DD-PBE0 on r2SCAN geometries predicts that one excess Ge atom in methyl-terminated silicate glass (SiCOH) having 2 methyl groups per 3 Si atoms (q = +1, midgap Fermi level, mean over the most stable site in each supercell) (remark: not checked against measurements; the glass is a bond-switching model) has a solution energy relative to a free Ge atom of -0.84 eV.
r2SCAN+rVV10 gives (Mg, Ti)-codoped w-Al₀.₆₇Sc₀.₃₃N with Mg on 4.17% and Ti on 4.17% of cation sites (zero stress, one Al₂₈Sc₁₆Ti₂Mg₂N₄₈ special quasirandom structure (SQS)) (remark: this method missed its lab check) an ε∞ (E ⊥ c) of 5.13 and an ε∞ parallel to c of 5.44.
r2SCAN+rVV10 predicts that the reaction Ga(OiPr)2* + F* + iPrOH(g) → Ga(OiPr)3* + HF(g) at a top Ga atom (originally bonded to 3 F and 2 O) on (010) surface of fluorinated β-Ga₂O₃, 11.6 F atoms/nm² (cell area 1.37 nm²) (remark: not checked against measurements; a state may be metastable; the surface is metastable, as it has a lower form) has a reaction energy for uptake of the ligand of 0.52 eV.
DFT (r2SCAN) predicts that germanium (Fd-3m) (uniaxial tension along [111] superimposed on a constant hydrostatic tensile stress of 2 GPa, other stress components relaxed, stress and strain relative to the hydrostatic state) has a stiffness of the softest long-wavelength acoustic mode at a tensile strain of 15% of 12.0 GPa.